First-principles data

Ti-Pd-Cu compound Ti4PdCu [P4/mmm, tetragonal]
functional: vdW-DF3-opt1
average volume per atom: 15.3 Å³ per atom

ZnSiCl6 [R-3, rhombohedral]
functional: DFT-r2SCAN
average volume per atom: 20.5 Å³ per atom

TeS [P1, triclinic]
functional: DFT-r2SCAN
remark: doubtful: it relaxed to a cell whose proportions differ from the given one's by over 8%
average volume per atom: 30.8 Å³ per atom

Ti3MoB4 (titanium molybdenum boride) [R-3m, rhombohedral]
functional: DFT-r2SCAN
average volume per atom: 11.4 Å³ per atom